Computed values

According to r2SCAN+U, Cs2VW3O12 (R-3m) has an average Bader charge of Cs of 0.92 e, an average Bader charge of V of 2.30 e, an average Bader charge of W of 3.24 e and an average Bader charge of O of -1.16 e.
At the r2SCAN level, hexagonal WO3 (P6/mmm) shows an average Bader charge of W of 3.24 e and an average Bader charge of O of -1.08 e.